DFT results

1. Ba3Mn2O8 [R-3m]: r2SCAN+U rigidity modulus 35 GPa, Young's modulus E 91 GPa
2. rhombohedral Mn₂FeTaO₆ [R3]: r²SCAN rigidity modulus 63 GPa, Young's modulus E 168 GPa
3. tetragonal Th₂Sb₃Se [P4mm]: r²SCAN rigidity modulus 41 GPa, Young's modulus E 106 GPa
4. monoclinic CaGeN [C2/m]: r²SCAN rigidity modulus 39 GPa, Young's modulus E 98 GPa
5. YNbNi2Sn2 [R3m]: r²SCAN rigidity modulus 70 GPa, Young's modulus E 173 GPa
6. CaCe2ThN4 [Cmmm]: r²SCAN rigidity modulus 77 GPa, Young's modulus E 190 GPa
7. monoclinic MnCo₃B₄ [Pm]: r²SCAN rigidity modulus 142 GPa, Young's modulus E 363 GPa
8. triclinic AuTaO₄ [P1̄]: r2SCAN+U rigidity modulus 49 GPa, Young's modulus E 129 GPa
9. hexagonal Pd₂SbTe [P6̄m2]: r2SCAN+rVV10 rigidity modulus 30 GPa, Young's modulus E 82 GPa
10. hexagonal CaAl₅ [P6/mmm]: r²SCAN rigidity modulus 32 GPa, Young's modulus E 83 GPa
11. trigonal indium(I) sulfide (In₂S) [P3̄m1]: r2SCAN+rVV10 rigidity modulus 17 GPa, Young's modulus E 45 GPa
12. orthorhombic Li₆BaPt₆ [Immm]: r²SCAN rigidity modulus 38 GPa, Young's modulus E 99 GPa
13. CrPt6Al [P4/mmm]: r²SCAN rigidity modulus 90 GPa, Young's modulus E 239 GPa
14. tetragonal Hf₄CoGa [P4/mcc]: PBEsol rigidity modulus 27 GPa, Young's modulus E 76 GPa
15. hexagonal ScPdAl [P6̄2m]: r²SCAN rigidity modulus 36 GPa, Young's modulus E 99 GPa
16. Na2[B(OH)4]Cl [P4/nmm]: r²SCAN rigidity modulus 23 GPa, Young's modulus E 56 GPa
17. rhombohedral ordered Ta₀.₅Nb₀.₅C [R3̄m]: r²SCAN rigidity modulus 224 GPa, Young's modulus E 547 GPa
18. brownmillerite (tetracalcium aluminoferrite): r2SCAN+U rigidity modulus 74 GPa, Young's modulus E 189 GPa; vs measured: Young's modulus 125 GPa
19. triclinic CuNbO₃F [P1̄]: r2SCAN+U rigidity modulus 51 GPa, Young's modulus E 132 GPa
20. orthorhombic K₃Ni₂O₄ [Cmcm]: r2SCAN+U rigidity modulus 21 GPa, Young's modulus E 54 GPa
21. Zr32C31 [Pm-3m]: r²SCAN rigidity modulus 169 GPa, Young's modulus E 404 GPa
22. tetragonal Nb₂Al [P4₂/mnm]: r²SCAN rigidity modulus 90 GPa, Young's modulus E 229 GPa
23. La3Cu2Sn2 [Immm]: r2SCAN+rVV10 rigidity modulus 26 GPa, Young's modulus E 69 GPa
24. tetragonal AgZnGaTe₃ [P4̄]: r2SCAN+rVV10 rigidity modulus 20 GPa, Young's modulus E 52 GPa
25. Nb3Se4 [P63/m]: r2SCAN+D4 rigidity modulus 46 GPa, Young's modulus E 117 GPa
26. hexagonal MnPtAl [P6₃/mmc]: r²SCAN rigidity modulus 55 GPa, Young's modulus E 146 GPa
27. Na3Pt7B2 [R-3m]: r²SCAN rigidity modulus 56 GPa, Young's modulus E 148 GPa
28. orthorhombic ZrTi₂Ni [Cmcm]: r²SCAN rigidity modulus 32 GPa, Young's modulus E 88 GPa
29. hexagonal DyAlCO [P6₃mc]: r²SCAN rigidity modulus 108 GPa, Young's modulus E 267 GPa
30. trigonal Ga₄Al₂O₉ [P3̄c1]: r²SCAN rigidity modulus 119 GPa, Young's modulus E 308 GPa
31. orthorhombic La₄P₃S [Cmmm]: r2SCAN+rVV10 rigidity modulus 48 GPa, Young's modulus E 121 GPa
32. orthorhombic Rb₃Ga₂As₂ [Immm]: LDA rigidity modulus 12 GPa, Young's modulus E 30 GPa